DFT results

## rhombohedral LaAuO2 in R-3m, rhombohedral, +0.5% (0001) biaxial strain
MACE-MPA-0 (machine-learned potential) results
remark: without LO-TO splitting
highest Γ-point phonon frequency: 588 cm^-1

## monoclinic MgCd2SeSTe in Cm, monoclinic, +1% (001) biaxial strain
vdW-DF2 results
cell volume per atom: 31.8 Å³/atom

## FeNi2Te3 in R-3c
LDA results
remark: doubtful: it includes the strain energy of another functional's geometry
formation energy: -0.08 eV per atom

## cubic MgRh2In in Fm-3m, cubic
TM results
remark: doubtful
average Fermi velocity: 6.991 10⁵ m/s

## tetragonal WCu4 in I4/mmm, tetragonal
r²SCAN+SOC results
density of electronic states g(E) within roughly 0.2 eV on either side of the Fermi level: 0.394 states/eV per atom

## tetragonal tin ditelluride (SnTe2) in I4/mmm, tetragonal
HSE06 results
remark: doubtful: it includes the strain energy of another functional's geometry
formation energy: -0.07 eV per atom

## monoclinic Ba2SiGeSe6 in C2, monoclinic
PBEsol results
hole effective mass (harmonic mean over directions): 0.472 mₑ
maximum zone-centre phonon frequency ω_max of the modelled cell: 454.1 cm^-1

## orthorhombic Sr2IrPtN2 in Pmmm, orthorhombic
PBEsol results
density of electronic states g(E) within roughly 0.2 eV on either side of the Fermi level: 0.288 states/eV per atom
shear modulus (VRH average): 54.77 GPa
polycrystalline Young's modulus (Hill): 141.9 GPa
unscreened plasma energy averaged over polarisation directions: 5.132 eV
ρ0λ averaged over transport directions: 15.20 10⁻¹⁶ Ω m²
Poisson's ratio (Voigt–Reuss–Hill average): 0.296

## Li2CaCl2Br2 in Cmmm
HSE06 results
remark: without LO-TO splitting
highest Γ-point phonon frequency: 310 cm^-1

## chalcopyrite copper indium diselenide in I-42d, tetragonal
PET-OMAD-S (machine-learned potential) results
B0: 60 GPa
lab value: bulk modulus 48 GPa (chalcopyrite)

## tetragonal ordered Hf0.25Ti0.75 in P4/mmm, tetragonal
r2SCAN results
density of electronic states g(E) within roughly 0.2 eV on either side of the Fermi level: 1.538 states/eV per atom
average Fermi velocity: 3.415 10⁵ m/s
unscreened plasma energy averaged over polarisation directions: 5.429 eV
ab-plane unscreened plasma frequency: 5.435 eV
Drude plasma energy ħω_p along the c axis: 5.420 eV
ρ0λ averaged over transport directions: 6.351 10⁻¹⁶ Ω m²

## EuAuGe in P-6m2
r2SCAN results
theoretical electronic band gap: 0.00 eV

## Co2Si in Fm-3m
optB86b-vdW results
remark: doubtful
spin polarization near the Fermi level: -13.95 %
largest atomic spin magnetic moment: 0.158 Bohr magnetons

## orthorhombic TaW2MoAs4 in Amm2, orthorhombic
HSE06 results
density of electronic states g(E) within roughly 0.2 eV on either side of the Fermi level: 0.276 states/eV per atom

## tetragonal BaEu4Mg in P4/mmm, tetragonal
PBEsol results
isotropic aggregate VS: 1.433 km/s
Debye temperature ΘD from the average sound velocity: 139.9 K

## tetragonal RhPtAl2 in P4/mmm, tetragonal
MACE-MPA-0 (machine-learned potential) results
min. optical phonon freq. at Γ (imag. as negative): 71.03 cm^-1

## rhombohedral Lu2AsBi in R-3m, rhombohedral, +2.4% (0001) biaxial strain
HISS results
remark: without LO-TO splitting
highest Γ-point phonon frequency: 156 cm^-1

## Ba2LaAuO6 in Fm-3m
rSCAN results
theoretical Eg^dir: 2.268 eV

## tetragonal TiCo3Ga4 in P4/mmm, tetragonal
LDA results
remark: doubtful: it includes the strain energy of another functional's geometry
formation energy: -0.36 eV per atom

## hexagonal AsSCl in P6_3mc, hexagonal
GAM results
mean electronic dielectric constant ε∞: 8.285
long-wavelength refractive index n∞ averaged over polarisation directions: 2.878

## monoclinic La6N4SeS in C2/m, monoclinic
PBEsol results
density of electronic states g(E) within roughly 0.4 eV on either side of the Fermi level: 0.248 states/eV per atom
shear modulus (VRH average): 56.50 GPa
polycrystalline Young's modulus (Hill): 145.0 GPa
maximum zone-centre phonon frequency ω_max of the modelled cell: 369.9 cm^-1
mixing enthalpy with respect to P-3m1 La3N2S and P-3m1 La3N2Se: 3.704 meV per atom
Poisson's ratio (Voigt–Reuss–Hill average): 0.283

## trigonal HfSnS2Te2 in P3m1, trigonal, +3% [11-20] uniaxial strain
LDA results
density of electronic states g(E) within roughly 0.2 eV on either side of the Fermi level: 0.228 states/eV per atom

## tetragonal LaAu5F8 in I-4m2, tetragonal, in the unit cell of LaAg5F8
HSE06 results
remark: without LO-TO splitting
highest Γ-point phonon frequency: 417 cm^-1

## rhombohedral ordered Si0.5Sn0.5 in R-3m, rhombohedral
r2SCAN results
cell volume per atom: 27.2 Å³/atom